1. Ni3Pb2S2 in R-3m, +3% biaxial strain in the (0001) plane, other dimensions held: DFT (r2SCAN) calculated energy band gap 0.00 eV
2. HfVSe4 in P4/mmm: DFT (PBE) (remark: doubtful) density of states within about 0.2 eV of the Fermi energy 0.354 states/eV per atom, degree of spin polarisation around E$_{F}$ 44.99 %